DFT results

- InP (F-43m), ordered alloy with S on 1 of 8 P sites, neutral In8P7S cell of symmetry F-43m, in tension along [111], other stresses relaxed: DFT-r2SCAN Cauchy stress at 1% tensile strain 0.72 GPa, Cauchy stress at 2.5% tensile strain 1.90 GPa, Cauchy stress at 5% tensile strain 4.02 GPa, Cauchy stress at 7.5% tensile strain 6.05 GPa, Cauchy stress at 10% tensile strain 7.87 GPa, Cauchy stress at 12.5% tensile strain 9.33 GPa
- CuBe (Pm-3m), in tension along [110], other stresses relaxed: RPBE Cauchy stress at 1% tensile strain 1.82 GPa, Cauchy stress at 2.5% tensile strain 4.46 GPa, Cauchy stress at 5% tensile strain 8.87 GPa
- platinum dialuminide (Fm-3m), fluorite-type structure, in tension along [221], other stresses relaxed: RPBE (remark: past the first instability in r2SCAN) Cauchy stress at 12.5% tensile strain 11.5 GPa, Cauchy stress at 15% tensile strain 12.7 GPa, Cauchy stress at 17.5% tensile strain 13.4 GPa, Cauchy stress at 20% tensile strain 13.9 GPa, Cauchy stress at 22.5% tensile strain 15.1 GPa, Cauchy stress at 25% tensile strain 16.1 GPa
- ZnS (P63mc), wurtzite structure, in tension along [2-1-10], other stresses relaxed: RPBE Cauchy stress at 15% tensile strain 8.34 GPa, Cauchy stress at 17.5% tensile strain 8.83 GPa, Cauchy stress at 20% tensile strain 9.10 GPa, Cauchy stress at 22.5% tensile strain 9.19 GPa, Cauchy stress at 25% tensile strain 9.06 GPa, Cauchy stress at 27.5% tensile strain 8.77 GPa
- silica (P41212), α-cristobalite structure, in tension along [100], other stresses relaxed: DFT-PBEsol (remark: the structure may change to another form before the highest stress) Cauchy stress at 7.8% tensile strain 4.94 GPa, Cauchy stress at 8.1% tensile strain 5.46 GPa, Cauchy stress at 8.8% tensile strain 6.40 GPa, Cauchy stress at 10% tensile strain 8.30 GPa, Cauchy stress at 12.5% tensile strain 11.8 GPa, Cauchy stress at 15% tensile strain 15.7 GPa
- gallium antimonide (F-43m), in tension along [210], other stresses relaxed: DFT-r2SCAN Cauchy stress at 15% tensile strain 8.78 GPa, Cauchy stress at 17.5% tensile strain 9.44 GPa, Cauchy stress at 20% tensile strain 9.91 GPa, Cauchy stress at 22.5% tensile strain 10.0 GPa, Cauchy stress at 25% tensile strain 9.94 GPa, Cauchy stress at 27.5% tensile strain 9.62 GPa
- sodium chloride (Fm-3m), in tension along [100], other stresses relaxed: DFT-PBEsol Cauchy stress at 1% tensile strain 0.48 GPa, Cauchy stress at 2.5% tensile strain 1.08 GPa, Cauchy stress at 5% tensile strain 1.82 GPa, Cauchy stress at 7.5% tensile strain 2.31 GPa, Cauchy stress at 10% tensile strain 2.61 GPa
- GaN (P63mc), ordered alloy with Si on 1 of 8 Ga sites, wurtzite structure, neutral Ga7SiN8 cell of symmetry P3m1, in tension along [0001], other stresses relaxed: DFT-r2SCAN Cauchy stress at 12.5% tensile strain 23.9 GPa, Cauchy stress at 13.1% tensile strain 23.7 GPa, Cauchy stress at 13.8% tensile strain 23.0 GPa, Cauchy stress at 15% tensile strain 21.7 GPa